PBE run on OsSb2 in Pnnm finished: frequency of the lowest Γ-point optical mode (negative values denote imaginary frequencies) = 91.65 1/cm